compound  space group  system  theory  remark  result
amorphous InGaZnO4  -  O atom (bonded to 2 In, 1 Ga and 1 Zn; 2.96 Å from the defect) at an O vacancy (charge +2; the missing O was bonded to 3 In; nearest metals In at 2.1 Å, In at 2.2 Å, In at 2.2 Å, Zn at 3.0 Å and In at 3.2 Å)  LAK on r²SCAN geometries  such values missed their lab check; a learned potential made the glass  quadrupole coupling C_Q of ¹⁷O 2.07 MHz
diamond-cubic Ge  Fd-3m  interstitial H, net spin 0 μB at charge +1 and 1 μB at charge 0  DD-r²SCAN  one charge is never the lowest (negative U); depends on the cell's size; such values missed their lab check  relaxation energy (charge +1, from the geometry of charge 0) 0.02 eV; Huang Rhys factor (charge +1, from the geometry of charge 0) 1.1; effective phonon energy (charge +1, along the +1/0 configuration coordinate) 17 meV; relaxation energy (charge 0, from the geometry of charge +1) 0.01 eV; Huang Rhys factor (charge 0, from the geometry of charge +1) 0.87; effective phonon energy (charge 0, along the +1/0 configuration coordinate) 13 meV
pristine Ru(0001)  -  bis(2,4-dimethylpentadienyl)ruthenium adsorbed on a full inhibitor layer of acetylacetone (enol) (bound by Hacac → C5H7O2* + ½ H2; 2.5 per nm²), less one molecule per cell,, supercell area of 1.57 nm²  rev-vdW-DF2//r²SCAN+rVV10  not checked against measurements  molecular adsorption energy (negative if bound) -0.89 eV
reaction Al(acac)(CH3)* → Al(acac)* + CH3* on Co(0001)  -  acac: acetylacetonate  RPBE//rev-vdW-DF2  this method puts whole depositions too far uphill  reaction energy (each species adsorbed separately) -0.77 eV